Ca2Rh3As (space group R-3m) by DFT (LDA) → density of states within about 0.2 eV of the Fermi level 0.539 states/eV per atom
Ge3Pb3C2 (space group R3m) by DFT-PBEsol → bulk modulus 60 GPa
Cu2InBSe4 (space group I-4) by hybrid DFT (HSE06) → calculated smallest direct gap 1.754 eV
Ag2ZnSnS4 (space group I-4), at 8 GPa by LC-ωPBE (remark: without LO-TO splitting) → top optical phonon 425 cm-1
In2Al5As4Sb3 (space group R3m) by MACE-MPA-0 (machine-learned potential) → bulk modulus 54 GPa
InGaAl2As2Sb2 (space group P2) by MACE-MPA-0 (machine-learned potential) → shear modulus (Hill average) 25.18 GPa, Young's modulus (Hill average) 65.28 GPa, highest zone-centre vibration of the computed cell 303.9 cm⁻¹, Poisson's ratio (Hill average) 0.296, Vickers hardness (empirical estimate) 3.803 GPa, longitudinal speed of sound in a polycrystal 4.311 km/s
LaAu2ZnGa (space group I-4m2), constrained to the SrAu2ZnGa lattice by TM → density of states within about 0.2 eV of the Fermi level 0.639 states/eV per atom
WVS2Se2 (space group P-6m2) by r2SCAN+D3(BJ) → volume 19.0 Å³/atom
GaRhF6 (space group R-3) by hybrid DFT (HSE06) → calculated smallest direct gap 3.958 eV, hole mass (harmonic mean over directions) 4.403 m_e, shear modulus (Hill average) 42.15 GPa, Young's modulus (Hill average) 95.62 GPa, elastic constant C11 87.18 GPa, elastic constant C12 -9.01 GPa
Ta2Si3C5 (space group P3m1) by DFT (r2SCAN) (remark: without LO-TO splitting) → top optical phonon 820 cm-1
L10 iron platinum (space group P4/mmm), uniaxial [100] strain of +3% by DFT (r2SCAN) (remark: without LO-TO splitting) → top optical phonon 235 cm-1
In3YSb2S6 (space group Cm) by DFT-PBEsol → lowest optical phonon at the zone centre (negative if imaginary) 33.62 cm⁻¹
SnGeO2 (space group P4/nmm), uniaxial [100] strain of +2% by HISS → calculated band gap 1.51 eV
HfCuSiP (space group P4/nmm) by PET-OMAD-S (machine-learned potential) → volume 14.6 Å³/atom
SnCdTe2 (space group P3m1) by vdW-DF3-opt2 (remark: doubtful: the gap is so narrow that the bands may be crossed or inverted) → calculated band gap 0.08 eV
Mg3Pt2ZnGa3 (space group P-62m) by GAM → energy of formation -0.41 eV/atom
Al2Ga2N3As (space group P3m1) by DFT (r2SCAN) → energy of formation -0.59 eV/atom
Cs2NaInI4 (space group P2/m), under biaxial strain of +1% in the (001) plane by DFT (r2SCAN) → volume 48.3 Å³/atom
MgLu2O4 (space group Cmce) by optB88-vdW → mean electron mass 0.37 m_e
Ta5NbS6 (space group P-31m) by rSCAN (remark: doubtful: it includes the strain energy of another functional's geometry) → energy of mixing from NbS and TaS in the P63/mmc structure -0.192 meV/atom
Ba3Hf3Sb2P4 (space group P-1) by optPBE-vdW → density of states within about 0.4 eV of the Fermi level 0.268 states/eV per atom, energy of mixing from BaHfP2 and BaHfSb2 in the R-3m structure 33.80 meV/atom
HfPt5Al (space group P4/mmm) by SevenNet-0 (machine-learned potential) → shear modulus (Hill average) 48.57 GPa, Young's modulus (Hill average) 134.7 GPa, elastic constant C11 261.0 GPa, elastic constant C12 192.7 GPa, elastic constant C13 168.9 GPa, elastic constant C33 213.7 GPa
Sc3AlN4 (space group C2/m), under biaxial strain of +1.5% in the (001) plane by DFT-PBEsol → energy relative to the unstrained cell 6.382 meV/atom, mean in-plane stress, positive in tension 6.551 GPa
α-germanium monotelluride (space group R3m), +1.5% shear, axes [0001] and [1-100] by hybrid DFT (HSE06) → calculated smallest direct gap 1.026 eV, energy relative to the unstrained cell 0.625 meV/atom, shear stress 0.484 GPa
NaLiCdTiO4 (space group I-4) by DFT-PBEsol (remark: doubtful: the cell and its end members may not have kept one structure) → energy of mixing from Na2CdTiO4 and Li2CdTiO4 in the I-4 structure -1.486 meV/atom
Na8Se3S (space group Pm-3m) by hybrid DFT (HSE06) (remark: doubtful: it includes the strain energy of another functional's geometry) → energy of mixing from Na2Se and Na2S in the Fm-3m structure 3.174 meV/atom
Pb4CdS3Se2 (space group I4mm), under biaxial strain of +2.25% in the (110) plane by hybrid DFT (HSE06) → strain normal to the (110) plane -0.390 %
CuAlI4 (space group I-4) by hybrid DFT (HSE06) → mean electron mass 0.41 m_e
Hf5Zr3O4 (space group Cm) by DFT-PBEsol → bulk modulus 177 GPa
Mn4GaAl (space group Cmmm), under biaxial strain of -1.2% in the (001) plane by DFT (r2SCAN) → calculated band gap 0.00 eV
BaSr3Mg2As4 (space group Cm) by DFT-PBEsol → energy of formation -1.06 eV/atom
KAlH2 (space group Cmcm) by DFT-PBEsol → calculated band gap 1.19 eV